Formula & Symmetry & Theory & Remark & ΔH$_{f}$ [eV atom⁻¹] \\
\hline
KMnSe$_{2}$ & R3m & DFT (PBEsol) & not the ground state & -0.68 \\
ClGeSbSn & Amm2 & PET-OMAD-S (machine-learned potential) & - & -0.17 \\